formula  symmetry  functional  result
NaPtAsS2  P2_1  DFT-HSE06  calculated minimum direct band gap 2.73 eV
La8BiGa15O36  Cm  r2SCANh  calculated minimum direct band gap 3.91 eV; calculated density 6.12 g/cm³
CuMgZn2AlSe2S3  C222_1  DFT-HSE06  calculated minimum direct band gap 2.83 eV; calculated density 3.91 g/cm³; decomposition energy ΔE_d (compound minus competing phases) 28 meV per atom
Ga2Te3  P4_2/n  DFT-HSE06  calculated minimum direct band gap 1.38 eV
CsRb3Y4Ti6O20  P1  DFT-r2SCAN  calculated minimum direct band gap 2.73 eV
BaSr(O2)2  P4/mmm  DFT-HSE06  calculated minimum direct band gap 4.08 eV; calculated energy gap including spin-orbit interaction 4.07 eV; calculated density 5.20 g/cm³; decomposition energy ΔE_d (compound minus competing phases) 45 meV per atom
CaPbSe2  P4/mmm  r2SCAN+rVV10  calculated minimum direct band gap 0.91 eV
KCu2SiS4  Pbcm  DFT-HSE06  calculated minimum direct band gap 1.16 eV